First-principles data

Q: What does MS-B86bl give for β-W-type Nb3In?
A: The density of states within about 0.4 eV of the Fermi energy is 1.302 states/eV per atom.

Q: What does vdW-DF2 give for Ti substituting for Y in Y2ScTe2 (P4/mbm) (1 in 12)?
A: The ΔE_sub is 1.5 eV.

Q: What does optPBE-vdW give for the (110) surface plane of Al1 Co1 Cu1 Ir1 (No. 216) (4.1 Å thin film)?
A: The magnetic moment per atom is 0.5 Bohr magnetons per atom.

Task: estimate the r²SCAN+rVV10 result for Cl1 Re6 S23 Ta6 (No. 1).
Answer: density of states within about 0.4 eV of the Fermi energy 0.239 states/eV per atom